Simulation summary

1. 4H-CSi (P6_3mc, #186), defect pair of Ga incorporated on the Si sublattice and Mg incorporated on the Si sublattice, 4H polytype, charge 0, spin 3/2, on the hexagonal site of Si and the quasi-cubic site of Si, about Cs symmetry, nucleus: Si with 4 C at 1.86 to 1.88 Å, 3.89 Å from the atom with the most spin, mean of 2 alike: HSE (remark: the isotropic part lacks core polarization) ²⁹Si A-tensor principal component of least magnitude 8.38 MHz, ²⁹Si principal hyperfine coupling constant (intermediate in magnitude) 9.43 MHz, largest-magnitude principal value of the ²⁹Si hyperfine tensor 9.54 MHz
2. beta-Si3N4 (P63/m), Si on N's site next to Ti on Si's site, charge +2, spin 3/2, on the N site with 3 Si at a mean 1.74 Å, about Cs symmetry, nucleus: Si with 3 N at 1.73 to 1.76 Å, 2.56 Å from the atom with the most spin, mean of 2 alike: HSE (remark: the ground state is unsure; the isotropic part lacks core polarization) ²⁹Si A-tensor principal component of least magnitude -53.6 MHz, ²⁹Si principal hyperfine coupling constant (intermediate in magnitude) -54.5 MHz, largest-magnitude principal value of the ²⁹Si hyperfine tensor -72.3 MHz
3. Si, defect pair of In at a substitutional site and Se at a substitutional site, charge 0, spin 1/2, about C3v symmetry, nucleus: Si with 4 Si at 2.36 Å, 3.71 Å from the atom with the most spin, mean of 6 alike: HSE (remark: probably depends on the cell's size; the isotropic part lacks core polarization) ²⁹Si A-tensor principal component of least magnitude -15.7 MHz, ²⁹Si principal hyperfine coupling constant (intermediate in magnitude) -16.7 MHz, largest-magnitude principal value of the ²⁹Si hyperfine tensor -18.8 MHz
4. zinc-blende SiGe (F-43m), Co on Si's site, an ordered alloy, charge -1, spin 1, about Cs symmetry, nucleus: Si with 4 Ge at 2.41 to 2.42 Å, 3.85 Å from the atom with the most spin, mean of 2 alike: HSE (remark: the isotropic part lacks core polarization) ²⁹Si A-tensor principal component of least magnitude 0.43 MHz, ²⁹Si principal hyperfine coupling constant (intermediate in magnitude) 0.80 MHz, largest-magnitude principal value of the ²⁹Si hyperfine tensor 5.34 MHz
5. zircon-type HfO4Si, defect pair of a Si-on-Hf antisite and Ti incorporated on the Hf sublattice, charge -1, spin 1/2, about Cs symmetry, nucleus: Si with 4 O at 1.62 to 1.63 Å, 3.41 Å from the atom with the most spin: HSE (remark: the isotropic part lacks core polarization) ²⁹Si A-tensor principal component of least magnitude -5.38 MHz, ²⁹Si principal hyperfine coupling constant (intermediate in magnitude) -5.46 MHz, largest-magnitude principal value of the ²⁹Si hyperfine tensor -7.62 MHz
6. alpha-quartz O2Si, defect pair of Zr incorporated on the Si sublattice and an interstitial F atom, charge 0, spin 1/2, about C1 symmetry, nucleus: Si with 4 O at 1.61 to 1.63 Å, 3.53 Å from the atom with the most spin: HSE (remark: the isotropic part lacks core polarization) ²⁹Si A-tensor principal component of least magnitude 0.22 MHz, ²⁹Si principal hyperfine coupling constant (intermediate in magnitude) 0.36 MHz, largest-magnitude principal value of the ²⁹Si hyperfine tensor -0.79 MHz
7. sapphire (Al2O3), defect pair of Ca incorporated on the Al sublattice and Si incorporated on the Al sublattice, charge +2, spin 1, about C1 symmetry, nucleus: Si with 6 O at 1.80 to 1.84 Å, part of the defect, 5.28 Å from the atom with the most spin: HSE (remark: the isotropic part lacks core polarization) ²⁹Si A-tensor principal component of least magnitude 0.05 MHz, ²⁹Si principal hyperfine coupling constant (intermediate in magnitude) 0.24 MHz, largest-magnitude principal value of the ²⁹Si hyperfine tensor 0.37 MHz
8. zircon (O4SiZr), Al incorporated on the Si sublattice, charge 0, spin 1/2, about Cs symmetry, nucleus: Si with 4 O at 1.62 to 1.63 Å, 3.3 Å from the atom with the most spin: HSE (remark: a lower, rearranged state exists; the isotropic part lacks core polarization) ²⁹Si A-tensor principal component of least magnitude 0.84 MHz, ²⁹Si principal hyperfine coupling constant (intermediate in magnitude) 1.72 MHz, largest-magnitude principal value of the ²⁹Si hyperfine tensor 1.92 MHz
9. N2OSi2 (Cmc2_1, #36), defect pair of F incorporated on the O sublattice and a N-on-O antisite, charge +1, spin 1/2, about Cs symmetry, nucleus: Si with 3 N at 1.68 Å and 1 F at 1.78 Å, 3.17 Å from the atom with the most spin, mean of 2 alike: HSE (remark: the isotropic part lacks core polarization) ²⁹Si A-tensor principal component of least magnitude 0.95 MHz, ²⁹Si principal hyperfine coupling constant (intermediate in magnitude) 1.93 MHz, largest-magnitude principal value of the ²⁹Si hyperfine tensor 2.27 MHz
10. BN (F-43m, #216), defect pair of C incorporated on the N sublattice and Si incorporated on the B sublattice, charge +1, spin 1/2, about C3v symmetry, nucleus: Si with 3 N at 1.69 Å and 1 C at 1.74 Å, part of the defect, 1.74 Å from the atom with the most spin: HSE (remark: probably depends on the cell's size; the isotropic part lacks core polarization) ²⁹Si A-tensor principal component of least magnitude -52.2 MHz, ²⁹Si principal hyperfine coupling constant (intermediate in magnitude) -52.2 MHz, largest-magnitude principal value of the ²⁹Si hyperfine tensor -107 MHz